First-principles data

| Formula | Space group | Case | Functional | Remark | Result |
|---|---|---|---|---|---|
| bixbyite indium oxide | - | nitrogen substitutional on oxygen, net spin 0 μB at charge +1 and 1 μB at charge 0 | r²SCAN | one charge is never the lowest (negative U); this method missed its lab check | transition level above valence band (+1/0) 0.54 eV; transition level below conduction band (+1/0) 1.13 eV |
| rutile tin dioxide | - | gallium substitutional on tin paired with a tantalum substitutional on tin, in its lowest form at each charge | DD-r²SCAN | not checked against measurements | transition level above valence band (+1/0) 0.97 eV; pressure coefficient of the transition level's height above the valence band (+1/0) -8 meV/GPa; pressure coefficient of the transition level's depth below the conduction band (+1/0) 62 meV/GPa |
| MgZn3Se4 | P-43m, cubic | molybdenum interstitial defect, an ordered alloy | HSE06 | a lower state may be missing; less sure for a partly filled d or f shell; the host's gap may be too narrow; this method missed its lab check | transition level above valence band (+3/+2) 0.68 eV; transition level below conduction band (+3/+2) 1.95 eV; transition level above valence band (+2/+1) 1.53 eV; transition level below conduction band (+2/+1) 1.11 eV; transition level above valence band (+1/0) 2.34 eV; transition level below conduction band (+1/0) 0.30 eV |
| HZO (HfZrO4) | Pc, monoclinic | nitrogen substitutional on oxygen paired with a tantalum substitutional on hafnium, an ordered alloy, in its lowest form at each charge | HSE06 | not checked against measurements | transition level above valence band (0/-1) 5.02 eV; pressure coefficient of the transition level's height above the valence band (0/-1) 18 meV/GPa; pressure coefficient of the transition level's depth below the conduction band (0/-1) -7 meV/GPa |
| MgZnSe2 | P-4m2, tetragonal | copper substitutional on magnesium, an ordered alloy | G0W0 from r²SCAN + r²SCAN+rVV10 relaxation energies | less sure for a partly filled d or f shell; the host's gap may be too narrow; not converged with the cell's size; not checked against measurements | transition level above valence band (0/-1) 1.60 eV |
| gallium atom replacing molybdenum in a free-standing 2H-MoTe2 monolayer | - | - | r²SCAN+rVV10 + spin-orbit coupling | such values missed their lab check | transition level above valence band (+1/0) -0.10 eV; transition level below conduction band (+1/0) 1.14 eV; transition level relative to the vacuum level (+1/0) -5.05 eV; transition level above valence band (0/-1) 0.57 eV; transition level below conduction band (0/-1) 0.46 eV; transition level relative to the vacuum level (0/-1) -4.37 eV |
| diamond cubic Si | Fd-3m | interstitial F next to interstitial O, net spin 1 μB at charge 0 and 0 μB at charge -1, in a metastable form at charge 0 | HSE06 | one charge is never the lowest (negative U) | transition level above valence band (0/-1) 0.26 eV; transition level below conduction band (0/-1) 0.88 eV |
| fluorite ceria | - | palladium interstitial defect | r²SCAN with HSE06 band edges | a lower state may be missing; less sure for a partly filled d or f shell; r2SCAN misplaces the host's 4f levels; a charge may not be stable; the host's gap may be too narrow | transition level above valence band (+3/+2) 1.26 eV; transition level below conduction band (+3/+2) 2.37 eV; transition level above valence band (+1/0) 2.52 eV; transition level below conduction band (+1/0) 1.11 eV; transition level above valence band (0/-1) 2.76 eV; transition level below conduction band (0/-1) 0.87 eV |
| tetragonal BaTiO3 | P4mm | Er on Ba's site | r²SCAN with HSE06 band edges + a hydrogenic model with r²SCAN's band mass | the perfect host is probably unstable at 0 K; the host's gap is unsure; this method missed its lab check; 4f levels left out | transition level above valence band (+1/0) 3.31 eV; transition level below conduction band (+1/0) 0.00 eV |
| Te on S's site beside a vacancy of S across the layer in free-standing monolayer 2H-MoS2 | - | - | rev-vdW-DF2 | such values missed their lab check | transition level above valence band (+1/0) -0.29 eV; transition level below conduction band (+1/0) 2.02 eV; transition level relative to the vacuum level (+1/0) -6.45 eV; transition level above valence band (0/-1) 1.60 eV; transition level below conduction band (0/-1) 0.12 eV; transition level relative to the vacuum level (0/-1) -4.56 eV |
| Al2SbAs | P-4m2, tetragonal | germanium substitutional on arsenic, an ordered alloy | HSE06 | spin-orbit coupling matters here, and is left out; may be too deep; not checked against measurements | transition level above valence band (0/-1) 0.20 eV; transition level below conduction band (0/-1) 1.14 eV |
| carbon (C) | Fd-3m, cubic | substitutional aluminum dopant paired with a substitutional aluminum dopant, in its lowest form at each charge | DD-r²SCAN | - | transition level above valence band (+1/0) 0.66 eV; pressure coefficient of the transition level's height above the valence band (+1/0) 2 meV/GPa; pressure coefficient of the transition level's depth below the conduction band (+1/0) 4 meV/GPa |